| Crystal | Symmetry | Theory | Result |
|---|---|---|---|
| triclinic NiCoV4O12 | P1 | r2SCAN+U | me* 7.90 mₑ |
| La2SeF4 | R-3m | DFT (r2SCAN) | Vzz(La) 6.46 ×10²¹ V/m²; asymmetry parameter η of the La EFG tensor 0.00; La quadrupolar coupling constant CQ (absolute value) 32.2 MHz; highest NQR transition frequency for La 6.89 MHz; Vzz(Se) -1.07 ×10²¹ V/m²; asymmetry parameter η of the Se EFG tensor 0.00 |
| rhombohedral Hf2CBi2 | R-3m | r2SCAN+rVV10 | plasma frequency 5.75 eV; vF,rms 9.17 ×10⁵ m/s; product of resistivity and mean free path 14.9 ×10⁻¹⁶ Ω m²; ħω_p,min 1.61 eV; maximum plasma energy ħω_p 6.95 eV; electrical resistivity times electron mean free path (ρ·λ) for transport along the best axis 10.4 ×10⁻¹⁶ Ω m² |
| CaNiSi2O6 clinopyroxene | - | r2SCAN+U | magnetic moment per atom 0.00 Bohr magnetons per atom |
| monoclinic PbBiVO5 | C2/m | DFT (r2SCAN) | hole effective mass at 16° from the normal to the bc plane 0.75 mₑ; valence-band hole effective mass at an angle of 16° to c 2.5 mₑ; hole effective mass along the b axis 5.7 mₑ |
| YNi6Pt6 | Immm | DFT (r2SCAN) | minimum Ni–Ni interatomic distance 2.46 Å; dNN(Ni–Pt) 2.54 Å; dNN(Y–Pt) 2.93 Å |
| cubic Rb2TcCl6 | Fm-3m | r2SCAN+rVV10 | mean-field ordering temperature 19 K; ΘCW -57 K; spin-wave bandwidth 6.6 meV; maximum magnon velocity 4.9 km s⁻¹ |
| monoclinic Zn2In2F7 | C2/m | DFT (r2SCAN) | real part of the dielectric constant at a wavelength of 633 nm 2.9; imaginary part of the dielectric function at 633 nm 0.31 |
| monoclinic Sr2ZrTaO6 | C2/m | DFT (r2SCAN) | average volume per atom 13.5 Å³ per atom |
| tetragonal ScZn8 | I4/mmm | DFT (r2SCAN) | R(450 nm) 68 %; R(550 nm) 71 %; R(633 nm) 75 %; R(650 nm) 76 % |
| rhombohedral Ba3Pd7Cu2 | R-3m | DFT (r2SCAN) | average volume per atom 19.8 Å³ per atom |
| trigonal CaPdAsO6 | P312 | DFT (r2SCAN) | shear elastic modulus 52.6 GPa; Young modulus 138 GPa; transverse contraction ratio 0.31; mass density 4.83 g/cm^3; bulk modulus (K) 108 GPa; A^U 0.86 |